We ran r2SCAN+rVV10 on amorphous Al₀.₅₅Lu₀.₃Si₀.₀₉Hf₀.₀₆O₁.₅₇ (remark: a learned potential made the glass) and found that its mass density ρ_m is 5.529 g/cm^3, its E-modulus is 118 GPa, its cation coordination number (mean) is 4.97, its average distance between bonded atoms is 1.966 Å and its E_form is -3.40 eV per atom.
We ran r2SCAN+rVV10 on amorphous Ta₀.₃₅Hf₀.₃Si₀.₂₉Zr₀.₀₆O₂.₁₇ (remark: a learned potential made the glass) and found that its mass density ρ_m is 6.284 g/cm^3, its E-modulus is 89.7 GPa, its cation coordination number (mean) is 5.26, its average distance between bonded atoms is 1.936 Å and its E_form is -3.21 eV per atom.
We ran DFT (r2SCAN) on amorphous Hf₀.₄₉Ti₀.₂₉Al₀.₂₂O₁.₈₉ (remark: a learned potential made the glass) and found that its ε_s is 19.9.
When amorphous As16Ge13Se71 is calculated with r2SCAN with HSE06's shift (remark: a learned potential made the glass; this method failed a lab check: Tauc gap, between like materials), the calculated Tauc gap is 1.72 eV.
We ran DFT (r2SCAN) on amorphous Zr₀.₅₈Ba₀.₂₅Nb₀.₁₇O₁.₈₄ (remark: a learned potential made the glass) and found that its ε_s is 18.6.
We ran r2SCAN with HSE06's shift on amorphous Se₀.₇Te₀.₂₁Ge₀.₀₉ (remark: a learned potential made the glass; this method failed a lab check: Tauc gap, between like materials) and found that its calculated Tauc gap is 1.12 eV.
We ran r2SCAN with HSE06's shift on amorphous Te₀.₃₃Ge₀.₃₁Se₀.₂₃In₀.₁₃ (remark: a learned potential made the glass) and found that its index of refraction at 1550 nm is 3.833.
We ran r2SCAN with HSE06's shift on amorphous Sn₀.₇Al₀.₁₆W₀.₁₄O₂.₀₆ (remark: a learned potential made the glass) and found that its calculated Tauc gap is 3.30 eV and its index of refraction at 633 nm is 2.012.
We ran r2SCAN+rVV10 on amorphous B45C38H17 at 1.820 g/cm³ (remark: a learned potential made the glass) and found that its E-modulus is 164 GPa, its mean coordination number ⟨r⟩ is 4.08, its average distance between bonded atoms is 1.650 Å, its E_form is 0.276 eV per atom and its pressure is -3.3 GPa.
When amorphous silicon aluminum oxynitride (Si₀.₆₃Al₀.₃₇O₀.₅₁₁N₀.₈₇) is calculated with DFT (r2SCAN) (remark: a learned potential made the glass), the ε_s is 8.41.
We ran r2SCAN+rVV10 on amorphous Hf₀.₆₁Al₀.₃₁La₀.₀₈O₁.₈ (remark: a learned potential made the glass) and found that its mass density ρ_m is 7.508 g/cm^3, its E-modulus is 146 GPa, its cation coordination number (mean) is 5.83, its average distance between bonded atoms is 2.072 Å and its E_form is -3.59 eV per atom.
When amorphous Hf₀.₅₁La₀.₄Ti₀.₀₉O₁.₈ is calculated with DFT (r2SCAN) (remark: a learned potential made the glass), the ε_s is 22.6.